r2SCAN+rVV10 on rescaled r2SCAN geometries gives Ar at a vacancy trap on the Al sublattice of AlOs in Pm-3m (7 Al and 4 Os around Ar, with one Os hop giving V_Os + Os_Al) (remark: not checked against measurements; the small cell strains the interstitial, raising its energy; the lone vacancy reconstructs, with one Os atom moved from its own site to a site of Al) a ZPE-uncorrected E_bind(Ar_i–vacancy) with attraction taken as positive of 6.41 eV and an energy released when the vacancy captures an interstitial Ar atom (positive if exothermic, with r²SCAN zero-point correction) of 6.42 eV.